First-principles data

With r2SCAN+rVV10, we obtain for the band of the bend of SiH bonded to three Si (4 modes per cell) at the reacting site before the step SiH2Cl2(g) → SiHCl2* + H* (at two neighbouring top atoms (bare Si and bare Si)) on otherwise H-covered Si(111) (1.2 nm² cell) a position of the band's lowest-lying mode in the harmonic approximation of 624 cm⁻¹ and a maximum harmonic wavenumber among the band's modes of 633 cm⁻¹.
Calculations on the band of the Si-O stretch of OH bonded to Si (mixed with the bend of OH bonded to Si; motion of the slab's own bonds; 5 modes per cell) at the reacting site before the step O-H* + HfBr4 → O-HfBr3* + HBr on (101) surface of α-cristobalite SiO2 with 4.9 Q³ silanols/nm² (A_cell = 1.6 nm²) with r2SCAN+rVV10 (remark: such values missed their lab check in r2SCAN+rVV10) yield a position of the band's lowest-lying mode in the harmonic approximation of 889 cm⁻¹, a maximum harmonic wavenumber among the band's modes of 953 cm⁻¹, a harmonic frequency ω seen with the IR field perpendicular to the surface plane of 925 cm⁻¹ and a band position (harmonic, electric vector parallel to the surface) of 911 cm⁻¹.